Compound	Case	Theory	Remark	E_max(proposed path) − E(adsorbed reactant) [eV]
reaction Ti(N(CH3)2)2(NH3)Cl2* → Ti(N(CH3)2)2(HCl)(NH2)Cl* on N/Ti-terminated TiN(100)	-	RPBE//rev-vdW-DF2	probably too high; no saddle, and the path may rise further	2.96
reaction SiH2N(C(CH3)(NCH3))(CH3)* → SiHN(C(CH3)(NCH3))(CH3)* + H* on Sc/Si-terminated ScSi(010) (axes c < a < b)	-	RPBE//rev-vdW-DF2	the program warned about an electronic state; no saddle, as the path falls straight to the products	0.55
bond scission of adsorbed AlI2 that gives AlI* and I* on molybdenum (321)	-	r2SCAN+rVV10//rev-vdW-DF2	the same calculation in rev-vdW-DF2 missed its lab check; a bond is so stretched that an adsorbate may be little more than its pieces; no saddle, as the path falls straight to the products; the top lies below the separated reactants or products	-0.01
reaction Ni(cyclo[CCHCHCHCH])(Cp)* → Ni(Cp)* + cyclo[CCHCHCHCH]* on Ni(111)	-	r2SCAN+rVV10//rev-vdW-DF2	the same calculation in rev-vdW-DF2 missed its lab check; no saddle, and the path may rise further; the top lies below the separated reactants or products	0.86
reaction SiOCH(CH2N(CH3)2)(CH3)* → dmap* + Si* on Si-terminated NiSi2(111)	dmap: 1-dimethylamino-2-propoxide	r2SCAN+rVV10//rev-vdW-DF2	the same calculation in rev-vdW-DF2 missed its lab check; no saddle was found on the path	0.12
Si2H6(ads) → SiH3SiH2(ads) + H(ads) on C54 TiSi2(111) (Si termination, CH3CH(CH3)O precoverage 4.4 nm⁻²)	supercell area of 1.36 nm²	optB88-vdW//rev-vdW-DF2	the same calculation in rev-vdW-DF2 missed its lab check on clean surfaces' barriers; the surface itself rearranges; the layer rearranges into a lower form than its reference; an adsorbed state may be short-lived; the layer has a lower arrangement that the search missed; counts from the reactant's rearranged layer; the top may be too high, as its layer is in a higher form than the reactant's; the search may have missed a lower arrangement of the layer; the barrier may be far too high, as the top wasn't joined to the reactant; no saddle, as the path falls straight to the products; further bonds break past the saddle	1.31
reaction Al(EtCp)Cl* → AlCl* + (EtCp)* on Al-terminated RuAl(100)	-	RPBE//rev-vdW-DF2	no saddle, and the path may rise further	0.45
formation of Al(N(CH3)2)* and (Cp)* from Al(N(CH3)2)(Cp)* on RhAl(110) with a terminating layer of Al and Rh atoms	-	RPBE//rev-vdW-DF2	no saddle, and the path may rise further	0.13